First-principles data

With DFT-PBEsol, we obtain for Si<sub>4</sub>Ge<sub>3</sub>Sn (space group Pm) ((001) in-plane biaxial strain of +2%, no out-of-plane cell relaxation) a mean nearest-neighbour (NN) spacing of 2.422 Å, a shortest Sn–neighbor distance in the first coordination shell of 2.556 Å and a first-shell Sn bond distance (max.) of 2.661 Å.

Calculations on Al<sub>3</sub>B<sub>2</sub>P<sub>2</sub>As<sub>3</sub> (space group R3m) ((11-20) in-plane biaxial strain of -3%, no out-of-plane cell relaxation) with DFT-PBE yield a mean nearest-neighbour (NN) spacing of 2.150 Å, a shortest As–neighbor distance in the first coordination shell of 2.048 Å and a first-shell As bond distance (max.) of 2.413 Å.

With DFT-PBE, we obtain for AgTlI2 (space group P4/mmm) (on the lattice of KTlI2) a mean nearest-neighbour (NN) spacing of 3.686 Å and a ⟨d<sub>NN</sub>⟩ (Ag site, 8-fold coordination) of 3.633 Å.

Calculations on CdHg2ZnTe4 (space group Pmm2) (+2.4% uniaxial strain along [001], other dimensions held) with DFT (r2SCAN) yield a mean nearest-neighbour (NN) spacing of 2.767 Å, a shortest Hg–neighbor distance in the first coordination shell of 2.860 Å and a first-shell Hg bond distance (max.) of 2.864 Å.

Calculations on TiTe<sub>2</sub> (titanium ditelluride) (space group P6<sub>3</sub>/mmc) (constrained to the MoTe<sub>2</sub> lattice) with rev-vdW-DF2 yield a mean nearest-neighbour (NN) spacing of 2.756 Å and a ⟨d<sub>NN</sub>⟩ (Ti site, 6-fold coordination) of 2.756 Å.

Calculations on YAl<sub>2</sub>N<sub>3</sub> (space group Cm) (constrained to the InAl<sub>2</sub>N<sub>3</sub> lattice) with DFT-PBE yield a mean nearest-neighbour (NN) spacing of 1.929 Å and a ⟨d<sub>NN</sub>⟩ (Y site, 4-fold coordination) of 2.208 Å.

With DFT (r2SCAN), we obtain for MgHgZnTe<sub>3</sub> (space group Cm) (constrained to the CdHgZnTe<sub>3</sub> lattice) a mean nearest-neighbour (NN) spacing of 2.718 Å and a ⟨d<sub>NN</sub>⟩ (Mg site, 4-fold coordination) of 2.802 Å.

With DFT-PBE, we obtain for Ag<sub>2</sub>CuIn<sub>3</sub>Sn<sub>2</sub> (space group Pm) ([010]–[100] shear strain: +0.75%) a mean nearest-neighbour (NN) spacing of 2.760 Å, a shortest Ag–neighbor distance in the first coordination shell of 2.815 Å and a first-shell Ag bond distance (max.) of 3.284 Å.

With DFT-PBE, we obtain for ZnIn<sub>6</sub>SnN<sub>8</sub> (space group P3m1) (constrained to the ZnIn<sub>6</sub>GeN<sub>8</sub> lattice) a mean nearest-neighbour (NN) spacing of 2.082 Å and a ⟨d<sub>NN</sub>⟩ (Sn site, 4-fold coordination) of 2.078 Å.

Calculations on Pb<sub>3</sub>Ti<sub>2</sub>SnO<sub>9</sub> (space group Cm) ([001]–[010] shear strain: +1.5%) with DFT (r2SCAN) yield a mean nearest-neighbour (NN) spacing of 2.026 Å, a shortest Pb–neighbor distance in the first coordination shell of 2.445 Å and a first-shell Pb bond distance (max.) of 3.089 Å.

With DFT-PBE, we obtain for Cu2InAlO4 (space group P-3m1) (-1.5% uniaxial strain along [0001], other dimensions held) a mean nearest-neighbour (NN) spacing of 1.901 Å, a shortest In–neighbor distance in the first coordination shell of 2.144 Å and a first-shell In bond distance (max.) of 2.144 Å.

Calculations on a nanosheet of HfSTe (biaxial in-plane strain ε = +2.4%) with DFT-PBEsol yield a mean nearest-neighbour (NN) spacing of 2.652 Å, a thickness d from the bottommost to the topmost atom of 3.112 Å, a shortest Hf–neighbor distance in the first coordination shell of 2.534 Å and a first-shell Hf bond distance (max.) of 2.534 Å.

Calculations on In<sub>4</sub>SbP<sub>3</sub> (space group P-43m) ((001) in-plane biaxial strain of +2.4%, no out-of-plane cell relaxation) with DFT (LDA) yield a mean nearest-neighbour (NN) spacing of 2.617 Å, a shortest Sb–neighbor distance in the first coordination shell of 2.759 Å and a first-shell Sb bond distance (max.) of 2.759 Å.

With DFT-PBEsol, we obtain for Zr6Co7Al16 (space group Fm-3m) (+1% uniaxial strain along [001], other dimensions held) a mean nearest-neighbour (NN) spacing of 2.522 Å, a shortest Zr–neighbor distance in the first coordination shell of 2.813 Å and a first-shell Zr bond distance (max.) of 3.329 Å.

Calculations on NbSnS2Se2 (space group P3m1) (+1.6% biaxial strain in the (0001) plane, other dimensions held) with rev-vdW-DF2 yield a mean nearest-neighbour (NN) spacing of 2.598 Å, a shortest S–neighbor distance in the first coordination shell of 2.529 Å and a first-shell S bond distance (max.) of 2.595 Å.

Calculations on Nb<sub>2</sub>C (diniobium carbide) (space group P-3m1) ([11-20]–[0001] shear strain: +1.5%) with DFT-PBE yield a mean nearest-neighbour (NN) spacing of 2.193 Å, a shortest Nb–neighbor distance in the first coordination shell of 2.193 Å and a first-shell Nb bond distance (max.) of 2.196 Å.

With DFT (r2SCAN), we obtain for a sheet of Tl2O (+1.5% biaxial strain in its plane) a mean nearest-neighbour (NN) spacing of 2.553 Å, a thickness d from the bottommost to the topmost atom of 3.004 Å, a shortest Tl–neighbor distance in the first coordination shell of 2.553 Å and a first-shell Tl bond distance (max.) of 2.553 Å.

With DFT-PBE, we obtain for a sheet of Ta4MoS10 (+0.8% biaxial strain in its plane) a mean nearest-neighbour (NN) spacing of 2.465 Å, a thickness d from the bottommost to the topmost atom of 3.142 Å, a shortest S–neighbor distance in the first coordination shell of 2.433 Å and a first-shell S bond distance (max.) of 2.506 Å.

Calculations on HfSSe (space group R3m) (uniaxial [1-100] strain of +2%, laterally clamped) with DFT-PBE yield a mean nearest-neighbour (NN) spacing of 2.605 Å, a shortest Hf–neighbor distance in the first coordination shell of 2.553 Å and a first-shell Hf bond distance (max.) of 2.714 Å.

Calculations on GaZnAlO4 (space group R3m) (on the lattice of ScZnAlO4) with DFT-PBEsol yield a mean nearest-neighbour (NN) spacing of 1.991 Å and a ⟨d<sub>NN</sub>⟩ (Ga site, 3-fold coordination) of 1.877 Å.

With DFT-PBEsol, we obtain for BaSrTi2O6 (space group R3m) (+2% biaxial strain in the (0001) plane, other dimensions held) a mean nearest-neighbour (NN) spacing of 2.053 Å, a shortest Sr–neighbor distance in the first coordination shell of 2.688 Å and a first-shell Sr bond distance (max.) of 2.934 Å.

With DFT-PBE, we obtain for WPtSi (space group Amm2) (constrained to the WNiSi lattice) a mean nearest-neighbour (NN) spacing of 2.420 Å and a mean first-shell distance ⟨R⟩ for the Pt site of 2.521 Å.

With DFT-PBEsol, we obtain for ScNbO4 (space group P21) (on the lattice of YNbO4) a mean nearest-neighbour (NN) spacing of 2.011 Å and a ⟨d<sub>NN</sub>⟩ (Sc site, 7-fold coordination) of 2.229 Å.

Calculations on Li<sub>3</sub>AsO<sub>4</sub> (lithium arsenate) (space group Pnma) (constrained to the Li<sub>3</sub>PO<sub>4</sub> lattice) with DFT-PBE yield a mean nearest-neighbour (NN) spacing of 1.775 Å and a ⟨d<sub>NN</sub>⟩ (As site, 4-fold coordination) of 1.710 Å.

With PBE+D3(BJ), we obtain for AuGaBr<sub>4</sub> (space group C2/m) (constrained to the AuInBr<sub>4</sub> lattice) a mean nearest-neighbour (NN) spacing of 2.614 Å and a ⟨d<sub>NN</sub>⟩ (Ga site, 6-fold coordination) of 2.618 Å.

Calculations on a nanosheet of Re<sub>2</sub>Te<sub>3</sub>S with DFT-PBEsol yield a mean nearest-neighbour (NN) spacing of 2.517 Å, a thickness d from the bottommost to the topmost atom of 3.716 Å, an a of 3.224 Å, a lattice constant b of 6.133 Å and a ⟨d<sub>NN</sub>⟩ (Re site, 6-fold coordination) of 2.633 Å.

Calculations on Ru2Br3I3 (space group Amm2) (+2.4% biaxial strain in the (100) plane, other dimensions held) with PBE+D3(BJ) yield a mean nearest-neighbour (NN) spacing of 2.583 Å, a shortest Ru–neighbor distance in the first coordination shell of 2.540 Å and a first-shell Ru bond distance (max.) of 2.989 Å.

Calculations on Ru2Pd5Ge2Si2 (space group P3m1) (on the lattice of Ru2Ni5Ge2Si2) with DFT-PBEsol yield a mean nearest-neighbour (NN) spacing of 2.368 Å and a mean first-shell distance ⟨R⟩ for the Pd site of 2.585 Å.

With DFT (LDA), we obtain for NbAs2 (space group C2/m) (+4.5% shear strain between [010] and [100]) a mean nearest-neighbour (NN) spacing of 2.571 Å, a shortest Nb–neighbor distance in the first coordination shell of 2.626 Å and a first-shell Nb bond distance (max.) of 3.348 Å.

Calculations on CsLiSnN2 (space group P-4m2) (+1% biaxial strain in the (001) plane, other dimensions held) with DFT-PBEsol yield a mean nearest-neighbour (NN) spacing of 2.311 Å, a shortest Cs–neighbor distance in the first coordination shell of 3.081 Å and a first-shell Cs bond distance (max.) of 3.782 Å.

With rev-vdW-DF2, we obtain for W<sub>2</sub>SbP<sub>2</sub> (space group P6<sub>3</sub>/mmc) (constrained to the Cr<sub>2</sub>SbP<sub>2</sub> lattice) a mean nearest-neighbour (NN) spacing of 2.466 Å and a ⟨d<sub>NN</sub>⟩ (W site, 3-fold coordination) of 2.407 Å.

With PBE+D3(BJ), we obtain for MoSTe (space group R3m) ((0001) in-plane biaxial strain of +3%, no out-of-plane cell relaxation) a mean nearest-neighbour (NN) spacing of 2.539 Å, a shortest Mo–neighbor distance in the first coordination shell of 2.446 Å and a first-shell Mo bond distance (max.) of 2.724 Å.